Computed values

Nb7C2N5 in Immm, #71 was studied in SCAN+rVV10, where its density of states within about 0.4 eV of the Fermi energy equals 0.412 states/eV per atom. Within DFT (LDA), Sn3Bi2Sb6 in R3m, #160 (at 1 GPa) is found to have a density of states within about 0.4 eV of the Fermi energy of 0.387 states/eV per atom. Al3Ti3CN5 in P3m1, #156 was studied in TASK, where its density of states within about 0.4 eV of the Fermi energy equals 0.179 states/eV per atom. Within DFT-PBEsol, HoPo in I4/mmm, #139 (remark: doubtful) is found to have a density of states within about 0.4 eV of the Fermi energy of 2.532 states/eV per atom. Within AM05, ZrScP2 in Fd-3m, #227 is found to have a density of states within about 0.4 eV of the Fermi energy of 0.365 states/eV per atom. NbMoSiC3 in P3m1 (P3m1 order with 21% unlike pairs) was studied in DFT-PBEsol (remark: doubtful: a label or description may not fit the structure that was computed), where its density of states within about 0.4 eV of the Fermi energy equals 0.474 states/eV per atom and its energy per atom referenced to the P3m1-ordered phase with 14% unlike pairs equals 2.580 meV/atom. ordered Hf0.5Ti0.5As0.5Sb0.5 in P3m1, #156 (P3m1 atomic arrangement with 38% mixed pairs) was studied in rev-vdW-DF2, where its density of states within about 0.4 eV of the Fermi energy equals 0.512 states/eV per atom. Ag4Pd3Mn in Immm, #71 (antiferromagnetic order between adjacent (110) planes) was studied in DFT-r2SCAN, where its density of states within about 0.4 eV of the Fermi energy equals 0.290 states/eV per atom, its max. atomic spin moment ms equals 4.274 μB and its energy difference ΔE with respect to the ferromagnetically initialised state equals 22.43 meV per Mn atom. Ge3NbO8 in Cmmm, #65 was studied in WC, where its density of states within about 0.4 eV of the Fermi energy equals 0.149 states/eV per atom. Within DFT (LDA), Al12Pt3Co in P4/mmm, #123 is found to have a density of states within about 0.4 eV of the Fermi energy of 0.404 states/eV per atom. Within r2SCAN+rVV10, C18H8N4Se2 in C2/m, #12 (at 1 GPa) is found to have a density of states within about 0.4 eV of the Fermi energy of 0.127 states/eV per atom. ordered Ba0.5Ca0.5InBi2 in Imma, #74 was studied in vdW-DF2 (remark: doubtful), where its density of states within about 0.4 eV of the Fermi energy equals 0.424 states/eV per atom. Within DFT-HSE06, Ru2Bi3ScO9 in C2/m, #12 (at 20 GPa) is found to have a density of states within about 0.4 eV of the Fermi energy of 0.093 states/eV per atom, an electron spin polarization in an energy window around EF of -73.22 % and a max. atomic spin moment ms of 0.692 μB. Cu5Sn2S7 in C2, #5 was studied in HSEsol, where its density of states within about 0.4 eV of the Fermi energy equals 0.290 states/eV per atom. ordered FeW0.5Mo0.5S4 in Imm2, #44 was studied in rev-vdW-DF2, where its density of states within about 0.4 eV of the Fermi energy equals 0.326 states/eV per atom, its electron spin polarization in an energy window around EF equals -16.52 % and its max. atomic spin moment ms equals 1.294 μB. In2Au4BiSb in Amm2 was studied in vdW-DF, where its density of states within about 0.4 eV of the Fermi energy equals 0.386 states/eV per atom. CeNiAlSn3 in Cmcm was studied in optB88-vdW+SOC, where its density of states within about 0.4 eV of the Fermi energy equals 1.309 states/eV per atom. Within DFT-PBEsol, Ag2HgGeS2Te2 in Fmm2 is found to have a density of states within about 0.4 eV of the Fermi energy of 0.139 states/eV per atom. Within GFN1-xTB (tight binding), GeSi3C3 in R3m (at 2.5 GPa) is found to have a density of states within about 0.4 eV of the Fermi energy of 0.206 states/eV per atom. Ga2MgAg2Y2 in P-1, #2 (chemically ordered, C2/m) was studied in DFT-r2SCAN, where its density of states within about 0.4 eV of the Fermi energy equals 0.523 states/eV per atom. Within rVV10, C14H14N4Se6 in P-1, #2 is found to have a density of states within about 0.4 eV of the Fermi energy of 0.145 states/eV per atom. Within AM05, GaMn2Nb in Fm-3m, #225 (FM spin arrangement) is found to have a density of states within about 0.4 eV of the Fermi energy of 0.791 states/eV per atom, an electron spin polarization in an energy window around EF of -71.27 % and a max. atomic spin moment ms of 1.149 μB. ordered Ta0.5Nb0.5W0.5Mo0.5 in P-43m, #215 was studied in HSE12s, where its density of states within about 0.4 eV of the Fermi energy equals 0.658 states/eV per atom. ordered SnS0.25Se1.5Te0.25 in P3m1, #156 (uniaxially strained by +4.5% along [11-20], zero transverse strain) was studied in DFT (LDA), where its density of states within about 0.4 eV of the Fermi energy equals 0.175 states/eV per atom. Cd2Ba in Imma, #74 was studied in DFT-r2SCAN, where its density of states within about 0.4 eV of the Fermi energy equals 0.758 states/eV per atom, its Voigt–Reuss–Hill shear modulus equals 6.50 GPa, its Young's modulus E in the Hill approximation equals 18.18 GPa, its VRH Poisson's ratio equals 0.399, its polycrystalline longitudinal sound velocity equals 2.476 km/s and its transverse acoustic velocity vT in polycrystalline form equals 1.016 km/s. Within DFT (LDA), ordered Hf0.5Zr0.5WCN in C2/m, #12 is found to have a density of states within about 0.4 eV of the Fermi energy of 0.428 states/eV per atom. Within optB88-vdW, ordered WPbS2.5Se1.5 in P3m1, #156 is found to have a density of states within about 0.4 eV of the Fermi energy of 0.458 states/eV per atom. PdNiPt2Zr4 in P1, #1 (P1 atomic arrangement with 67% mixed pairs) was studied in DFT-r2SCAN, where its density of states within about 0.4 eV of the Fermi energy equals 0.746 states/eV per atom and its relative energy E_rel (reference: Pm ordering) equals -1.982 meV/atom. Within DFT-HSE06, RuHfGe in Pnma, #62 (+1% biaxial (100) strain at constant perpendicular cell length) is found to have a density of states within about 0.4 eV of the Fermi energy of 0.176 states/eV per atom. Within DFT-r2SCAN, In4AuAg in P-6m2, #187 (remark: doubtful) is found to have a density of states within about 0.4 eV of the Fermi energy of 0.303 states/eV per atom. Within DFT-HSE06, Bi3Sn4In4Sb in P-43m, #215 (at 0.5 GPa) (remark: doubtful) is found to have a density of states within about 0.4 eV of the Fermi energy of 0.230 states/eV per atom. ordered WReS2.5Te1.5 in P3m1, #156 ((0001) plane strained biaxially by -1%) was studied in SCAN+rVV10, where its density of states within about 0.4 eV of the Fermi energy equals 0.321 states/eV per atom, its strain-induced change in total energy equals 2.861 meV/atom and its direction-averaged in-plane stress σip (positive for tension) equals -2.330 GPa.